NbW3Se8 (space group Imm2) by GFN1-xTB (tight binding) (remark: without LO-TO splitting) -> maximum zone-center phonon frequency (no LO-TO splitting) 303 1/cm